Computed values

| compound | case | theory | remark | net Bader charge of the reacting Ga at the TS [e] | net Bader charge of the reacting N at the TS [e] | net Bader charge of the reacting Ti at the TS [e] | net Bader charge of the reacting Cl at the TS [e] |
|---|---|---|---|---|---|---|---|
| bare GaN(10-10) | reaction TiCl4 → TiCl3* + Cl* (dissociative adsorption), 0.99 nm² cell | r2SCAN+rVV10 | other bonds change too; the saddle covers only a later part of the step; charges from the smooth valence density | 1.62 | -1.54 | 2.05 | -0.61 |